A $\mathrm{O_{N}}$ center (next to 2 Hf and 4 Ti) in Hf$_3$TiN$_4$ [P4/mmm, #123] (1 in 16) was studied in DFT (PBEsol), where its substitution energy equals -1.49 eV.
Within DFT (PBEsol), a $\mathrm{W_{Mo}}$ center in La$_2$MoO$_6$ [I4$_1$/acd, #142] (1 in 4) is found to have a substitution energy of -0.62 eV.
Within hybrid DFT (HSE06), a $\mathrm{Li_{Ga}}$ center in Ba$_3$Ga$_2$Al$_3$ [P6$_3$/mmc, #194] (1 in 8) is found to have a substitution energy of 1.33 eV.
As substituting for N (site 2 of 3) in alpha-P3N5 [C2/c] (1 in 20) was studied in rMS-RPBEl (remark: doubtful: it includes the strain energy of another functional's geometry), where its substitution energy equals 3.50 eV.
A $\mathrm{Cd_{Bi}}$ center in Zr$_4$Bi$_3$ [I$\bar{4}$3d, #220] (1 in 12) was studied in hybrid DFT (HSE06), where its substitution energy equals 0.95 eV.
Within PET-MAD-S 1.6 (machine-learned potential), Pd substituting for Cu in SrCuO2 [Cmcm] (1 in 8) is found to have a substitution energy of 0.45 eV.
Within hybrid DFT (HSE06), a $\mathrm{P_{Se}}$ center (4-fold site) in Sr$_2$SnSe$_4$ [Ama2, #40] (1 in 16) (remark: doubtful: it includes the strain energy of another functional's geometry) is found to have a substitution energy of 2.59 eV.
Within PET-OMat-S (machine-learned potential), a $\mathrm{Au_{Ru}}$ center in Ti$_3$MoRu$_2$ [P4/mmm, #123] (1 in 8) is found to have a substitution energy of 0.75 eV.
A $\mathrm{Si_{Bi}}$ center (site 2 of 3) in Bi$_3$InSe$_6$ [Cm, #8] (1 in 9) was studied in rVV10, where its substitution energy equals 1.12 eV.
Within hybrid DFT (HSE06), a $\mathrm{Nb_{Sb}}$ center in Sb$_2$Se$_2$Te [R$\bar{3}$m, #166] (1 in 14) (remark: doubtful: it includes the strain energy of another functional's geometry) is found to have a substitution energy of -0.91 eV.
Within DFT (PBEsol), a $\mathrm{Be_{Al}}$ center in L12 Pt$_3$Al (1 in 8) is found to have a substitution energy of 1.80 eV.
Within PET-MAD-S 1.6 (machine-learned potential), a $\mathrm{B_{N}}$ center (site 3 of 3) in HfTa$_5$N$_6$ [P$\bar{3}$m1, #164] (1 in 24) is found to have a substitution energy of 1.71 eV.
A $\mathrm{O_{N}}$ center (next to 4 Hf and 2 Zr) in Hf$_3$ZrN$_2$ [C2/m, #12] (1 in 12) was studied in hybrid DFT (HSE06), where its substitution energy equals -1.49 eV.
A $\mathrm{As_{Be}}$ center in Be$_2$Hf [P6/mmm, #191] (1 in 24) was studied in PET-MAD-S 1.6 (machine-learned potential), where its substitution energy equals -2.29 eV.
A $\mathrm{As_{Si}}$ center (site 1 of 7) in SnSi$_{13}$ [Imm2, #44] (1 in 26) was studied in PET-OMat-S (machine-learned potential), where its substitution energy equals 0.40 eV.
Within r2SCAN+SOC, Lu substituting for Sc in ScTi3 [P63/mmc] (1 in 6) is found to have a substitution energy of 0.23 eV.
Within r2SCAN+rVV10+SOC, V substituting for Ta in TaNb2AlB8 [P6/mmm] (1 in 4) is found to have a substitution energy of -0.19 eV.
A $\mathrm{Ta_{V}}$ center in MoVSe$_2$Te$_2$ [P3m1, #156] (1 in 4) was studied in r2SCAN+rVV10, where its substitution energy equals -0.17 eV.
A $\mathrm{Ga_{Zn}}$ center in PdZnF$_6$ [R$\bar{3}$, #148] (1 in 4) was studied in MACE-MPA-0 (machine-learned potential), where its substitution energy equals -1.68 eV.
Within PET-MAD-S 1.6 (machine-learned potential), F substituting for P in chalcopyrite ZnSnP2 [I-42d] (1 in 16) is found to have a substitution energy of -2.06 eV.
Within r2SCAN+rVV10+SOC, Pb substituting for Bi in BaPd4Bi2 [P42/mnm] (1 in 8) (remark: doubtful: it includes the strain energy of another functional's geometry) is found to have a substitution energy of 0.10 eV.
Within rVV10, Pt substituting for Pd in SrPdZnGe2 [I-4m2] (1 in 5) (remark: doubtful: it includes the strain energy of another functional's geometry) is found to have a substitution energy of -0.10 eV.
Within hybrid DFT (HSE06), a $\mathrm{Mn_{Na}}$ center in juangodoyite Na$_2$CuC$_2$O$_6$ (1 in 8) (remark: doubtful: it includes the strain energy of another functional's geometry) is found to have a substitution energy of 1.45 eV.
Cl substituting for S (3-fold site) in V3Ag2SbS6 [P31m] (1 in 18) was studied in r2SCAN+SOC, where its substitution energy equals -0.09 eV.